{"formula": "rhombohedral Pb₇S₆Se", "sg": "R3̄m", "xc": "PET-OMat-S (machine-learned potential)", "shear modulus (Hill average) [GPa]": 25.83, "Young's modulus (Hill average) [GPa]": 65.73, "elastic constant C11 [GPa]": 80.69, "elastic constant C12 [GPa]": 25.44, "elastic constant C13 [GPa]": 38.10, "elastic constant C33 [GPa]": 68.98}
{"formula": "trigonal TiMo₃CN₃", "sg": "P3m1", "xc": "PET-MAD-S 1.6 (machine-learned potential)", "shear modulus (Hill average) [GPa]": 158.4, "Young's modulus (Hill average) [GPa]": 396.8, "elastic constant C11 [GPa]": 451.3, "elastic constant C12 [GPa]": 158.2, "elastic constant C13 [GPa]": 163.7, "elastic constant C33 [GPa]": 539.4}
{"formula": "trigonal CrPtTe₄", "sg": "P3̄m1", "xc": "PET-OMat-S (machine-learned potential)", "shear modulus (Hill average) [GPa]": 17.82, "Young's modulus (Hill average) [GPa]": 46.55, "elastic constant C11 [GPa]": 95.15, "elastic constant C12 [GPa]": 38.83, "elastic constant C13 [GPa]": 28.39, "elastic constant C33 [GPa]": 34.68}
{"formula": "MgZnSn2O6", "sg": "R3", "xc": "MACE-MPA-0 (machine-learned potential)", "shear modulus (Hill average) [GPa]": 57.73, "Young's modulus (Hill average) [GPa]": 153.1, "elastic constant C11 [GPa]": 269.2, "elastic constant C12 [GPa]": 125.2, "elastic constant C13 [GPa]": 84.10, "elastic constant C33 [GPa]": 215.7}
{"formula": "cubic Ru₃Ir", "sg": "Pm3̄m", "xc": "DFT-PBE", "remark": "doubtful", "shear modulus (Hill average) [GPa]": 221.4, "Young's modulus (Hill average) [GPa]": 540.6, "Poisson's ratio (Hill average)": 0.221, "longitudinal speed of sound in a polycrystal [km/s]": 6.477, "transverse speed of sound in a polycrystal [km/s]": 3.878, "elastic Debye temperature [K]": 530.5}
{"formula": "monoclinic ordered Cd₀.₂Mg₀.₆Hg₀.₂S₀.₈Te₀.₁Se₀.₁", "sg": "Pm", "xc": "MACE-MPA-0 (machine-learned potential)", "shear modulus (Hill average) [GPa]": 15.63, "Young's modulus (Hill average) [GPa]": 42.27, "highest zone-centre vibration of the computed cell [cm⁻¹]": 356.2, "energy of mixing from Cd2Hg8S8TeSe and Cd2Mg8S8TeSe in the Pm structure [meV/atom]": -1.222}
{"formula": "monoclinic Li₄ZrPbO₆", "sg": "C2", "xc": "MACE-MPA-0 (machine-learned potential)", "shear modulus (Hill average) [GPa]": 42.97, "Young's modulus (Hill average) [GPa]": 110.4, "highest zone-centre vibration of the computed cell [cm⁻¹]": 662.6, "energy of mixing from Li2ZrO3 and Li2PbO3 in the C2/c structure [meV/atom]": 21.55, "Poisson's ratio (Hill average)": 0.285, "longitudinal speed of sound in a polycrystal [km/s]": 5.163}
{"formula": "monoclinic ordered In₀.₇₅Ga₀.₂₅As₀.₂₅P₀.₇₅", "sg": "Pm", "xc": "DFT-PBEsol", "shear modulus (Hill average) [GPa]": 33.88, "Young's modulus (Hill average) [GPa]": 86.92, "energy of mixing from In3GaP4 and In3GaAs4 in the Amm2 structure [meV/atom]": 5.710, "Poisson's ratio (Hill average)": 0.283, "Vickers hardness (empirical estimate) [GPa]": 5.116, "longitudinal speed of sound in a polycrystal [km/s]": 4.780}
{"formula": "monoclinic WSnTeSe₃", "sg": "C2/m", "xc": "PET-OMAD-S (machine-learned potential)", "shear modulus (Hill average) [GPa]": 14.76, "Young's modulus (Hill average) [GPa]": 37.47, "highest zone-centre vibration of the computed cell [cm⁻¹]": 231.3, "Poisson's ratio (Hill average)": 0.269, "longitudinal speed of sound in a polycrystal [km/s]": 2.615, "transverse speed of sound in a polycrystal [km/s]": 1.470}
{"formula": "monoclinic ordered Al₀.₈₇₅In₀.₁₂₅Sb₀.₈₇₅As₀.₁₂₅", "sg": "Cm", "xc": "PET-OMAD-S (machine-learned potential)", "shear modulus (Hill average) [GPa]": 27.79, "Young's modulus (Hill average) [GPa]": 70.52, "highest zone-centre vibration of the computed cell [cm⁻¹]": 331.5, "energy of mixing from In8Sb7As and Al8Sb7As in the Fmm2 structure [meV/atom]": 2.937, "Poisson's ratio (Hill average)": 0.269, "Vickers hardness (empirical estimate) [GPa]": 4.196}
{"formula": "orthorhombic Sc₃CuAu₂Si₃", "sg": "Amm2", "xc": "PET-OMAD-S (machine-learned potential)", "shear modulus (Hill average) [GPa]": 67.65, "Young's modulus (Hill average) [GPa]": 170.8, "highest zone-centre vibration of the computed cell [cm⁻¹]": 352.8, "energy of mixing from ScCuSi and ScAuSi in the P31m structure [meV/atom]": -6.548, "Poisson's ratio (Hill average)": 0.262, "longitudinal speed of sound in a polycrystal [km/s]": 5.236}
{"formula": "rhombohedral ordered Bi₂Te₁.₅Se₁.₅", "sg": "R3̄m", "xc": "GFN1-xTB (tight binding)", "shear modulus (Hill average) [GPa]": 10.39, "Young's modulus (Hill average) [GPa]": 28.74, "elastic constant C11 [GPa]": 69.60, "elastic constant C12 [GPa]": 33.11, "elastic constant C13 [GPa]": 32.37, "elastic constant C33 [GPa]": 44.07}